First-principles data

- orthorhombic CaMn3O6 [Cmc21, no. 36]: HSE06 sizes of the largest moments within atomic spheres (Mn) 3.36 μB
- monoclinic La3Ru2Ga4 [C2/m, no. 12]: r2SCAN colour CIELAB (L*) 77, colour CIELAB (a*) 2, colour CIELAB (b*) 0.00, colour CIELAB (C*) 2
- triclinic C22H34N2Ni2O20 [P-1, no. 2]: r²SCAN+rVV10 formation energy -0.7 eV per atom
- hexagonal Ti3CoAl3Si2 [P-62m, no. 189]: r2SCAN electrons per atom (filled shells, Si 3p) 3.1, band centre from the Fermi level (filled shells, Si 3p) -3.75 eV